Within GGA-PBE, IrPtAl2 (space group P4/mmm) ((001)-plane biaxial strain: +3%) (remark: without LO-TO splitting) is found to have a top zone-centre optical mode of 374 cm⁻¹.
PbSnSeTe (space group P4/mmm) (-3% equibiaxial strain in (001), other strain components zero) was studied in vdW-DF2, where its E(ε) − E(0) equals 21.61 meV atom⁻¹ and its ⟨σ_∥⟩ (tension positive) equals -3.525 GPa.
ordered W0.25Mo0.75Te2 (space group P-6m2) (+1% uniaxial strain parallel to [0001]) was studied in HSE06@PBE, where its calculated smallest direct gap equals 1.489 eV.
When MgO (Fm-3m) is measured, the band gap is 7.77 eV. Within GW (G₀W₀@PBE), MgO (space group Fm-3m) is found to have a calculated bandgap energy of 7.36 eV.
HfGeSi4N8 (space group R3m) was studied in PET-MAD-S 1.6 (machine-learned potential), where its mean atomic volume equals 9.4 Å^3/atom.
Within PET-OMat-S (machine-learned potential), Co9Rh (space group Amm2) is found to have a softest optical mode frequency at q = 0 (negative if unstable) of 130.8 cm⁻¹.
Within MS2, ordered WTiSi1.5Ge0.5 (space group Pmm2) is found to have a mean atomic volume of 14.6 Å^3/atom.
Mn2PdZn (space group P4/mmm) was studied in GGA-PBE (remark: not the ground state; without LO-TO splitting), where its top zone-centre optical mode equals 219 cm⁻¹.
PbSrZr2O6 (space group Fm-3m) was studied in GGA-PBEsol, where its softest optical mode frequency at q = 0 (negative if unstable) equals -176.4 cm⁻¹.
Within HSE06@PBE, PAsO4 (space group Pnma) is found to have a calculated smallest direct gap of 6.423 eV.
Within GGA-PBEsol, WTiO4 (space group Cmmm) ((010)-plane biaxial strain: +1%) is found to have a N(E) within ~0.2 eV of E_F of 0.609 states/eV per atom, an E(ε) − E(0) of 4.241 meV atom⁻¹ and a ⟨σ_∥⟩ (tension positive) of 6.131 GPa.
Within AM05, PbCdSeTe (space group R3m) (-1.6% uniaxial strain along [0001]) is found to have an E(ε) − E(0) of 0.950 meV atom⁻¹ and a uniaxial tensile stress (negative in compression) of -0.679 GPa.